DFT results

a-Ge41Si27Te32 was studied in r²SCAN+rVV10 (remark: a learned potential made the glass), where its density equals 4.782 g/cm^3, its elastic modulus (E) equals 49.1 GPa, its average coordination number Z equals 3.35, its average distance between bonded atoms equals 2.524 Å and its energy of formation ΔE_f equals 0.111 eV atom⁻¹.
a-Ge9Se91 was studied in r²SCAN with HSE06's shift (remark: a learned potential made the glass; this method failed a lab check: Tauc gap, between like materials), where its calculated Tauc gap equals 1.56 eV.
Within r²SCAN, amorphous Al76Ta24 oxide (remark: a learned potential made the glass) is found to have a static relative permittivity ε_r of 10.8.
amorphous Sb46S54 was studied in r²SCAN with HSE06's shift (remark: a learned potential made the glass; this method failed a lab check: Tauc gap, between like materials), where its calculated Tauc gap equals 1.41 eV.